Calculated properties

According to r²SCAN, Sc12AlSe16 [I-43m, cubic] has a bulk elastic modulus of 70 GPa.
According to r2SCAN+rVV10, Cu6Al5IrTe12 [I-4, tetragonal] has a bulk elastic modulus of 61 GPa.
At the r²SCAN level, Ba3Ga2N4 [Pnna, orthorhombic] shows a bulk elastic modulus of 80 GPa.
At the r²SCAN level, Zr4C3N [R-3m, rhombohedral] shows a bulk elastic modulus of 237 GPa.
According to r2SCAN+rVV10, Cs2Cu2MgI6 [P21/m, monoclinic] has a bulk elastic modulus of 15 GPa.
At the r2SCAN+U level, FeCrO(PO4) [Pnnm, orthorhombic] shows a bulk elastic modulus of 119 GPa.
At the r²SCAN level, CrZr30TiO15N33 [P1, triclinic] shows a bulk elastic modulus of 201 GPa.
At the r²SCAN level, BaHf6Ta2Sb4S24 [P1, triclinic] shows a bulk elastic modulus of 23 GPa.
At the r²SCAN level, Pd6Cu3Al [P21/m, monoclinic] shows a bulk elastic modulus of 173 GPa.
At the r2SCAN+rVV10 level, LiMgAl2SbTe3 [Cm, monoclinic] shows a bulk elastic modulus of 39 GPa.
According to r²SCAN, MnCoPtSn [P4/nmm, tetragonal] has a bulk elastic modulus of 167 GPa.
At the r²SCAN level, Ca4CdO5 [I4/m, tetragonal] shows a bulk elastic modulus of 122 GPa.
According to r2SCAN+rVV10, BeWO4 [I-4] has a bulk elastic modulus of 7 GPa.
According to r²SCAN, SrPt3Al2 [P6/mmm, hexagonal] has a bulk elastic modulus of 140 GPa.
According to GGA-PBEsol, Na2AlThHO4 [I4/mcm, tetragonal] has a bulk elastic modulus of 96 GPa.
According to r2SCAN+rVV10, CsRbMo3Tc3Sb3Se3 [P21/m, monoclinic] has a bulk elastic modulus of 33 GPa.
According to r2SCAN+rVV10, HgSb2F12 [R-3, rhombohedral] has a bulk elastic modulus of 22 GPa.
According to r²SCAN, Rb2Ba22Si8O39 [P2/m, monoclinic] has a bulk elastic modulus of 76 GPa.
According to r²SCAN, Sc9Co4Ga3 [P4/mmm] has a bulk elastic modulus of 83 GPa.
According to r²SCAN, Mo26Au [Im-3m] has a bulk elastic modulus of 266 GPa.
According to r2SCAN+rVV10, Cs3Mg3CH3Br8 [Ama2] has a bulk elastic modulus of 19 GPa.
At the r2SCAN+rVV10 level, spinel CdSc2S4 shows a bulk elastic modulus of 79 GPa.
At the r2SCAN+rVV10 level, TlSiTe2 [P-421c, tetragonal] shows a bulk elastic modulus of 16 GPa.
At the r2SCAN+rVV10 level, Mg3Zn11O14 [Cm, monoclinic] shows a bulk elastic modulus of 148 GPa.
According to r2SCAN+rVV10, TlCu2Te2 [I4/mmm] has a bulk elastic modulus of 40 GPa.
According to r²SCAN, PbO2 [Pa-3] has a bulk elastic modulus of 86 GPa. Experimentally, PbO2 (P42/mnm) has a bulk modulus of 170 GPa.
At the r2SCAN+U level, W7O16 [Imm2] shows a bulk elastic modulus of 196 GPa.
At the r2SCAN+rVV10 level, CdMn2FeTe4 [I-42m, tetragonal] shows a bulk elastic modulus of 44 GPa.
According to r²SCAN, FeNiP [P-62m, hexagonal] has a bulk elastic modulus of 170 GPa.
At the r²SCAN level, Li2TaAl [F-43m, cubic] shows a bulk elastic modulus of 72 GPa.
According to r2SCAN+U+rVV10, SnV2O7 [Pa-3, cubic] has a bulk elastic modulus of 57 GPa.
According to r²SCAN, CsRuIr2As3 [C2] has a bulk elastic modulus of 40 GPa.